[LAK with a full core hole on r²SCAN geometries] a-GaZnO (Ga:Zn = 1:1), O atom (neighbours Zn at 1.98 Å (which has 4 O), Zn at 1.98 Å (4 O), Zn at 2.01 Å (4 O), Zn at 2.03 Å (4 O); 2.69 Å from the defect) at an O vacancy (charge +2; the missing O was bonded to 1 Ga and 2 Zn; nearest metals Zn at 1.9 Å, Ga at 2.4 Å, Zn at 2.4 Å, Ga at 2.7 Å and Zn at 2.8 Å) (remark: such values missed their lab check; a learned potential made the glass): change in oxygen K-edge X-ray absorption onset energy from that of the same atom without the defect = 0.39 eV, change in oxygen K-edge X-ray absorption centroid energy from that of the same atom without the defect = -0.08 eV
[CCSD(T)//ωB97X-D3(BJ)] gas-phase dissociative electron attachment e⁻ + GaMe(OSiMe3) → GaMe + OSiMe3⁻ (remark: not checked against measurements): thermochemical threshold Eth(0 K) = 0.13 eV
[HSE06 hybrid DFT] monoclinic ZrO2 (space group P21/c), Pt on Zr's site, charge +2, spin 1, about C1 symmetry, nucleus: Pt with 6 O at 1.93 to 1.98 Å, part of the defect, 1.96 Å from the atom with the most spin (remark: transition-metal guests' couplings missed their lab check; a lower, rearranged state exists; much of the isotropic part may be the PAW potential's error; the orbital term is left out, and may be large): average of the three principal values of the ¹⁹⁵Pt hyperfine tensor = -527 MHz
[ωB97X-D3(BJ)] Al(CH3)2Cl + HBr → Al(CH3)BrCl + CH4 protolysis transition state in the gas phase, on the singlet potential energy surface: H-C distance (forming bond) = 1.68 Å, Mayer bond order of the developing hydrogen–carbon bond = 0.19
[r²SCAN+rVV10] NH-decorated S vacancy near the interface of amorphous HfO2 on a MoS2 monolayer, interface 1, 1.5 Å deep in the monolayer MoS2 (remark: one site in one model; the passivant doesn't stay bonded at the defect; includes a wider rearrangement of the stack; not checked against measurements): passivation reaction energy (negative if exothermic) exchanging atoms with N2 molecules and H2 molecules (Fermi level at mid-gap of monolayer MoS2) = -3.20 eV, passivation reaction energy (negative if exothermic) from NH3, releasing H2 (Fermi level at mid-gap of monolayer MoS2) = -2.20 eV
[harmonic transition-state theory on r²SCAN+rVV10//rev-vdW-DF2] Si3H8* → SiH3SiH2SiH2* + H* on Cl-precovered, Si-terminated NbSi2(10-12) (9.1 Cl/nm²), simulation cell of 1.53 nm² in the surface plane (remark: the same calculation in rev-vdW-DF2 missed its lab check on clean surfaces' barriers; the surface itself rearranges; an adsorbed state may be short-lived; it may split as it lands; the layer has a lower arrangement that the search missed; the layer rearranges into a higher form than its reference, and a lower one may exist; the search may have missed a lower arrangement of the layer; may include a further rebuilding of the surface; the barrier may be far too high, as the top wasn't joined to the reactant; getting through the layer probably has a higher barrier; no saddle, as the path falls straight to the products; further bonds break past the saddle): log10(kf/s⁻¹) at 200 °C = 3.6, log10(kf/s⁻¹) at 300 °C = 4.6, log10(kf/s⁻¹) at 400 °C = 5.4
[rev-vdW-DF2] Pd in place of one Ti atom 4.2 Å below the Al-terminated γ-TiAl(110) surface, indices of the four-atom cell: signed vertical distance of Pd above the clean slab's top atoms = -4.07 Å, Pd displacement from the ideal lattice site = 0.08 Å, r(Pd–nearest Al) = 2.76 Å, r(Pd–nearest Ti) = 2.81 Å, partial charge on Pd from Bader analysis = -1.70 e, maximum host-atom displacement Δr_max = 0.10 Å
[BEEF-vdW on rev-vdW-DF2 geometries] Au(111) (clean surface), ordered monolayer of the amine C8H19N (R-NH2 → RNH2*, R = octyl), molecular coverage 4.58 nm⁻², 1 per periodic cell (remark: this kind of calculation missed its lab check; such changes were mostly too negative; without the herringbone reconstruction): work function shift ΔΦ on coating = -2.65 eV
[PBEsol + harmonic transition-state theory on rescaled r²SCAN geometries and vibrations] cubic Nb (space group Im-3m), Cl interstitial migration, Cl2 atmosphere at 1 bar, treated as a dilute solid solution with no compound precipitation (remark: not checked against measurements): log10 permeability in atoms/(m·s) at 100 °C = -9.0, log10 permeability in atoms/(m·s) at 400 °C = 2.8, log10 permeability in atoms/(m·s) at 800 °C = 8.3
[r2SCAN meta-GGA] iridium at the Σ9 (114)[1-10] symmetric tilt grain boundary in bcc molybdenum, 1 solute atom per 0.84 nm² (remark: this method missed its lab check): lowest segregation energy, referenced to a substitutional site in bulk Mo (negative values favour segregation) = -1.48 eV
[HSE06 hybrid DFT] β-Ga2O3 (space group C2/m), Rh on Ga's site, charge +1, spin 1/2, on the Ga site with 6 O at a mean 2.00 Å, about Cs symmetry, nucleus: O with 2 Ga at 1.88 Å and 1 Rh at 1.93 Å, 1.93 Å from the atom with the most spin: p-orbital spin population in the atom's PAW sphere = 0.129 electrons
[B3LYP-D4/C-PCM] second transition state for Mo–O bond cleavage in MoO2(OH)-OMoO2OH (MoO3 cluster model) by HF in aqueous solution, 3 further explicit waters, etchant at 1 mol/L, a path on which the metal first binds the new group; at this point: Mo-O breaks and H transfer: distance between the central Mo and the leaving O = 2.593 Å, magnitude of the imaginary wavenumber = 641 cm⁻¹
[optB88-vdW//rev-vdW-DF2] SiH3SiH2 adsorbed on Si-terminated IrSi(011) (axes b < a < c) precovered with 8.9 Cl per nm², 1.57 nm² cell (remark: the same calculation in rev-vdW-DF2 missed its lab check on clean surfaces): formation energy w.r.t. SiH4(g) + H2(g) = -1.00 eV
[r²SCAN+rVV10] amorphous-phase MgSiO3, reaction Mg-O + H2 → Mg-H + H-O of one molecule with one Mg-O bond, a single bond of length 2.01 Å selected for low TS energy, target Mg bound to 4 O, departing O bound to 1 Si plus 3 Mg at 88°, 91° and 122° from the bond (remark: barely checked against measurements; a learned potential made the glass; other bonds change too; probably about 0.2 eV too low, to judge by coupled cluster on molecules; the search is unsure in glasses with a metal; includes a lasting rearrangement of the glass; a higher saddle may lie on the way): ETS (vs. free gas + empty glass) = 1.21 eV
[r2SCAN meta-GGA] a-GaZnO (Ga:Zn = 2:1), Ga atom (bonded to 5 O; to 4 O without the defect; 2.53 Å from the defect) at an O vacancy with one H 4.1 Å away (charge -1; as H on metal; the missing O was bonded to 2 Ga and 1 Zn; the metals nearest to the vacant site are Zn at 1.3 Å, Ga at 1.4 Å, Ga at 2.5 Å, Ga at 3.3 Å and Ga at 3.7 Å) (remark: not checked against measurements; a learned potential made the glass; metals trap two of the electrons; includes a lasting rearrangement of the glass; without the cell's charged background, about 0.2 eV higher per unit of positive charge; with the core hole its sign may differ): initial-state Ga 1s core-level binding energy shift relative to the Ga average in the defect-free film = -0.53 eV, initial-state Ga 1s core-level binding energy shift relative to the same atom in the defect-free structure = -0.49 eV
[rev-vdW-DF2] interstitial F atom beneath the Ru(0001) surface, 3 F adatoms per cell (5.2 nm⁻²), the most weakly bound one moved to its preferred site between 2.15 and 4.3 Å deep while the rest remain adsorbed (remark: metastable, as a structure with a displaced host atom lies lower): maximum displacement of a substrate atom due to all F atoms in the supercell = 0.28 Å, host deformation energy E_def (per cell, all F atoms combined) = 2.90 eV
[harmonic transition-state theory on optB88-vdW//rev-vdW-DF2] SiIN(C(CH3)(NCH(CH3)2))(CH(CH3)2)* decomposition to SiI* and iPr-amd* on CoSi2(110) with Co/Si termination, iPr-amd: N,N'-diisopropylacetamidinate (remark: the same calculation in rev-vdW-DF2 missed its lab check on barriers; no saddle, as the path falls straight to the products): log10(kf/s⁻¹) at 200 °C = 8.4, log10(kf/s⁻¹) at 300 °C = 9.0, log10(kf/s⁻¹) at 400 °C = 9.4, log10 of the reverse rate constant in s⁻¹ at 300 °C, per site at unit coverages = 3.8
[r²SCAN ΔSCF] amorphous In-Ga-Zn oxide (In:Ga:Zn = 5:1:3), metal with a share of the trapped electrons at interstitial H (charge -1; with two electrons trapped on metals) (remark: not checked against measurements; a learned potential made the glass; without the cell's charged background, about 0.2 eV higher per unit of positive charge; most sites may ionize in a larger cell; most sites include a lasting rearrangement of the glass; most sites are probably less stable than at charge +1): average Zn 2p chemical shift at 7 zinc sites from the mean zinc binding energy in the defect-free film = -0.02 eV, lowest Zn 2p chemical shift from the mean zinc binding energy in the defect-free film (7 sites where the atom is zinc) = -0.09 eV, ΔBE(Zn 2p) relative to the Zn mean in the defect-free film (max of 7 Zn sites) = 0.12 eV
[rev-vdW-DF2] hydrogen atom adsorbed on Al/Rh-terminated RhAl (110) with Al precoverage of 15.8 per nm², simulation cell of 1.01 nm² in the surface plane (remark: this method missed its lab check on clean surfaces; the surface itself rearranges): ΔEf (vs. H2(g)) = -0.12 eV, ΔE_ads relative to the clean surface (positive = weaker adsorption) = 0.37 eV
[rev-vdW-DF2] α-cristobalite SiO2(101) with 4.9 single silanols per nm², band of the Si-O stretch of OH bonded to Si (mixed with the bend of OH bonded to Si; motion of the slab's own bonds; the lower in wavenumber of 2 such; one mode per cell) at the reacting site before the step O-MoOCl3* + H2S → O-MoOCl2(SH)* + HCl (earlier: MoOCl4 binds at O-H and loses Cl as HCl), 1.6 nm² cell: bond length averaged over the stretching bonds = 1.645 Å
[r2SCAN meta-GGA] an extra Co atom in amorphous sp²-bonded BN, charge +1, mean over cells' lowest sites (remark: this method missed its lab check; the glass is a bond-switching model): separation of the cobalt atom from its closest neighbor = 1.95 Å
[DFT-LDA] ferroelectric orthorhombic (Pca2_1) ZrO2 with 1.56% uncompensated oxygen vacancies (per O site), lattice-matched to the (111) plane of the polar phase at -2% biaxial strain, in its own lowest-energy orientation, Zr32O63 supercell (remark: not checked against measurements): total energy difference with respect to the Pca2_1 ferroelectric film = -0.1 meV per formula unit
[rev-vdW-DF2] CO adsorbed on Pt(111), with a quarter layer of O in fcc hollows (2×2), coverage 0.94 per nm², intact (remark: at best metastable, as a reacted form is lower in r2SCAN+rVV10; a bond of the surface opens): minimum C-O distance between adsorbate C and surface O = 1.29 Å
[CCSD(T)//ωB97X-D3(BJ)] gas-phase dissociative electron attachment e⁻ + TiCl3(OEt) → TiCl3 + OEt⁻ (remark: not checked against measurements; some of this molecule's thresholds have a large triples correction): thermochemical threshold Eth(0 K) = 2.70 eV
[HISS] N3≡Ga• + OH near the polar-face Si3N4/Al0.25Ga0.75N interface, 0.6 Å inside Al0.25Ga0.75N from interface 1, where its (0001) metal face meets Si3N4 (remark: one site in one model; the site was built around H, so may be tight; a lower structure may be missing; the passivant also bonds to other atoms; its depth differs with its charge; not checked against measurements): OH binding energy (positive = bound) vs. the free radical, charge state 0 before and after = 5.52 eV, Eb (>0 bound, free OH radical reference) at midgap EF of Al0.25Ga0.75N = 4.44 eV
[HSE06 on r²SCAN geometries] amorphous In-Ga oxide (In:Ga = 3:1), In atom (bonded to 5 O and 1 H; to 5 O without the defect; 2.01 Å from the defect) at interstitial H (charge -1; as H on metal; nearest metals In at 1.7 Å, In at 2.0 Å, In at 3.0 Å, In at 3.3 Å and In at 3.4 Å) (remark: such values missed their lab check, which had only other elements; a learned potential made the glass; usually not the lowest form at this charge): ¹¹⁵In quadrupolar coupling constant C_Q = 140 MHz
[TASK] nitrogen on the oxygen site with added hydrogen near the interface of a-HfO2 on a-InGaZn4O7, a-InGaZn4O7 side of interface 1, d = 2.7 Å (remark: one site in one model; a metastable level in HSE06; the glass itself may hold the carrier; the passivant doesn't stay bonded at the defect; includes a wider rearrangement of the stack; an unsure charge correction; its depth differs with its charge; the same calculation in HSE06 missed its lab check): (+5/+4) charge transition level above the VBM of amorphous InGaZn4O7 = 1.30 eV
[RPBE] Co at the coincidence interface of Ir(111) with β-Si3N4(0001), one solute atom per 1.60 nm², matched at 25:3 surface cells, rotated by 30°, Si3N4 strained by 3.2% and 3.2% (remark: the same calculation in r2SCAN missed its lab check; an idealized interface, with no sites tried inside the Si3N4; the fracture surfaces are metastable; includes a transfer of charge that parted faces wouldn't have): Rice-Wang change in cleavage work per impurity atom (negative when embrittling), impurity left on the Si3N4 side of the cleaved interface = 1.24 eV
[rev-vdW-DF2] Ti(0001) (clean surface), ordered monolayer of the carboxylic acid C11H5F17O2 (R-COOH → RCOO* + ½ H2, R = 1H,1H,2H,2H-perfluorodecyl), molecular coverage 3.37 nm⁻², 1 per periodic cell (remark: this kind of calculation missed its lab check; r2SCAN+rVV10's magnetism here may be an artefact; such changes were mostly too negative; a carboxylate has bent over, and binds through its carbon too; without spin, though the layer may be magnetic): work function shift ΔΦ on coating = 0.30 eV
[RPBE//rev-vdW-DF2] Al(C2H5)F2(ads) → Al(C2H5)F(ads) + F(ads) on RuAl(110) with mixed Al/Ru termination (remark: this method puts whole depositions too far uphill): reaction energy at infinite separation of the adsorbed species = 0.51 eV
[HSE06 ΔSCF on r²SCAN+rVV10 geometries] Si(100)-(2×1), with one Cl on each dimer atom, C atom (in C4H11O3P; bonded to 2 H, C and P) of reacted BuPO3H2 (bonded to the surface, from which Cl came loose), coverage 0.42 per nm² (remark: not checked against measurements; other products may be lower): core-level C 1s binding-energy shift (relative to C bonded to 2 H, C and P in gaseous BuPO3H2) = 0.30 eV
[r²SCAN with a full core hole] a-GaZnO (Ga:Zn = 1:2), O atom (neighbours Ga at 1.87 Å (which has 4 O), Zn at 2.01 Å (4 O), Zn at 2.06 Å (4 O), Zn at 2.12 Å (5 O)), pristine structure from quench run 4, 1 eV line broadening, absolute energy scale set by the measured peak of ZnO (remark: such values missed their lab check; a learned potential made the glass): onset energy of the oxygen K-edge NEXAFS spectrum at the 0.25 Mb level = 532.19 eV, centre of gravity of the oxygen K-edge X-ray absorption spectrum over 528–548 eV = 538.62 eV, O K-edge NEXAFS peak position (1st of 3) = 534.2 eV, E_peak (O K-edge XAS, 2nd of 3 peaks) = 539.6 eV, energy position of peak 3 of 3 in the O K-edge absorption spectrum = 542.0 eV